At the DFT (PBEsol) level, InGa<sub>3</sub>PBi<sub>2</sub>Sb (Cm) (remark: doubtful: it includes the strain energy of another functional's geometry) shows a mixing energy relative to InGa<sub>3</sub>PSb<sub>3</sub> and InGa<sub>3</sub>PBi<sub>3</sub> in the R3m structure of 4.402 meV per atom.